{"compound": "FeNaO6I", "space_group": "P312, No. 149", "method": "MACE-MPA-0+D3(BJ) (machine-learned potential)", "minimum optical phonon frequency ω_min at the Γ point (imaginary modes negative) [1/cm]": 151.8}
{"compound": "AgCu3Cs4", "space_group": "Pmm2, No. 25", "system": "(001) in-plane biaxial strain of +2%, no out-of-plane cell relaxation", "method": "DFT-PBEsol", "minimum optical phonon frequency ω_min at the Γ point (imaginary modes negative) [1/cm]": 15.80}
{"compound": "ScInN2", "space_group": "P3m1", "method": "DFT-r2SCAN", "minimum optical phonon frequency ω_min at the Γ point (imaginary modes negative) [1/cm]": 126.3, "orientation-averaged phonon thermal conductivity at 300 K [W/mK]": 65.14, "in-plane (⊥ c) lattice thermal conductivity at 300 K [W/mK]": 74.13, "lattice thermal conductivity in the c direction at 300 K [W/mK]": 47.17, "mean phonon thermal conductivity κ_ph at 300 K, excluding phonon-isotope scattering [W/mK]": 65.46}
{"compound": "ordered Co4Sn0.5Ge0.5", "space_group": "C2/m, No. 12", "method": "DFT-PBEsol", "minimum optical phonon frequency ω_min at the Γ point (imaginary modes negative) [1/cm]": 80.47}
{"compound": "Si5C", "space_group": "P-6m2, No. 187", "system": "uniaxial strain ε = -2% along [1-100]", "method": "MEAM (force field)", "minimum optical phonon frequency ω_min at the Γ point (imaginary modes negative) [1/cm]": 71.43}
{"compound": "Ruddlesden-Popper ZrBa2O4", "space_group": "I4/mmm, No. 139", "system": "uniaxial strain ε = -1% along [100]", "method": "DFT-PBEsol", "minimum optical phonon frequency ω_min at the Γ point (imaginary modes negative) [1/cm]": 79.33}
{"compound": "Ba2AlNbO6", "space_group": "Fm-3m", "system": "on the lattice of Ba2AlBiO6", "method": "DFT-PBEsol", "minimum optical phonon frequency ω_min at the Γ point (imaginary modes negative) [1/cm]": 118.3}
{"compound": "LuCsSTe", "space_group": "R3m, No. 160", "method": "DFT-r2SCAN", "minimum optical phonon frequency ω_min at the Γ point (imaginary modes negative) [1/cm]": 51.55, "average electronic part of the relative permittivity": 5.526, "long-wavelength refractive index n_∞ averaged over polarisation directions": 2.351, "birefringence (n_e − n_o)": -0.255}
{"compound": "AlCu3S4", "space_group": "I-42m, No. 121", "system": "uniaxial strain ε = +1.5% along [001]", "method": "DFT-PBEsol", "minimum optical phonon frequency ω_min at the Γ point (imaginary modes negative) [1/cm]": 94.17}
{"compound": "Zn2TaSb", "space_group": "I-4m2, No. 119", "method": "MACE-MPA-0 (machine-learned potential)", "minimum optical phonon frequency ω_min at the Γ point (imaginary modes negative) [1/cm]": 89.08}
{"compound": "alpha-GeTe", "space_group": "R3m", "system": "+1% uniaxial strain along [11-20]", "method": "DFT-r2SCAN", "minimum optical phonon frequency ω_min at the Γ point (imaginary modes negative) [1/cm]": 98.83, "orientation-averaged phonon thermal conductivity at 300 K [W/mK]": 3.252, "in-plane (⊥ c) lattice thermal conductivity at 300 K [W/mK]": 3.972, "lattice thermal conductivity in the c direction at 300 K [W/mK]": 1.813, "mean phonon thermal conductivity κ_ph at 300 K, excluding phonon-isotope scattering [W/mK]": 3.338, "expt.": "GeTe (rhombohedral, R3m): thermal conductivity 3.37 W/(m K) (polycrystal, 7.8e+20 carriers per cm³, 298 K, lattice part); unstrained GeTe (R3m): thermal conductivity 2.04 W/(m K) (lattice part), thermal conductivity 3 W/(m K) (300 K, lattice part)"}
{"compound": "InLaTe2", "space_group": "R3m, No. 160", "method": "DFT-PBEsol", "minimum optical phonon frequency ω_min at the Γ point (imaginary modes negative) [1/cm]": 51.84}